Calculated properties

BNbSe (R-3m), +1.5% strain along the [1-100] axis, no transverse cell relaxation
functional: optB88-vdW
density of states N(E) averaged over approximately E_F ± 0.2 eV: 0.227 states/eV per atom

tetragonal Si2Y, +1.5% (001) biaxial strain, out-of-plane dimension fixed
functional: DFT (PBEsol)
density of states N(E) averaged over approximately E_F ± 0.2 eV: 0.432 states/eV per atom
strain energy per atom: 4.818 meV per atom
average in-plane stress (tensile positive): 2.796 GPa

CaNiRhSn2 (I-4m2)
functional: r2SCAN meta-GGA
density of states N(E) averaged over approximately E_F ± 0.2 eV: 0.679 states/eV per atom

IrMnNiTa (Pmmm)
functional: optB86b-vdW
density of states N(E) averaged over approximately E_F ± 0.2 eV: 0.821 states/eV per atom
Fermi-surface average of v_F: 3.213 10⁵ m/s
spin polarization near the Fermi level: -17.25 %
highest spin magnetic moment among all atomic sites: 2.474 μB